| compound | system | method | remark | result |
|---|---|---|---|---|
| germanium vacancy close to the interface between SiO2 and Si0.75Ge0.25(110) strained to the Si lattice constant | 2.8 Å into the Si0.75Ge0.25 from interface 1, at a site bonded to 4 Si | DFT-HSE06 | one site in one model; the defect moves or rebonds away from this site; its rebonding leaves an atom further out short of a bond; not converged with the cell's size; this method missed its lab check | transition level above valence band of Si0.75Ge0.25 (-1/-3) 0.73 eV; transition level below conduction band of Si0.75Ge0.25 (-1/-3) 0.16 eV; transition level above valence band of amorphous SiO2 (-1/-3) 4.55 eV; transition level below conduction band of amorphous SiO2 (-1/-3) 2.92 eV |
| V_Si near the interface of HfO2 over SiO2 on Si0.75Ge0.25(001) biaxially strained to Si | 3.1 Å into the Si0.75Ge0.25 from interface 4, the lower (001) face of Si0.75Ge0.25 against SiO2, at a site bonded to 2 Ge + 2 Si | TASK | one site in one model; one charge is only metastable; a nearby site is lower; a lower state of another sort isn't counted; not converged with the cell's size; the same calculation in HSE06 missed its lab check | transition level above valence band of Si0.75Ge0.25 (+1/0) -0.24 eV |
| interstitial H near the interface of pseudomorphic Si on Si0.75Ge0.25(001) | 6.8 Å into the Si from interface 1, bonded to 2 Si at charge +1, bonded to 1 Si at charge -1 | HISS | one site in one model; its depth differs with its charge; the same calculation in HSE06 missed its lab check | transition level above valence band of Si0.75Ge0.25 (+1/-1) 0.83 eV |